Crystal, Space group, System, Method, Cl binding energy (one added atom) [eV], Relaxation volume of one Cl interstitial [Å^3], M_tot(host cell + one Cl atom) − M_tot(host cell) [μ_B]
Ta6V7, R-3m, interstitial Cl, r²SCAN, -1.67, 18.0, 0.00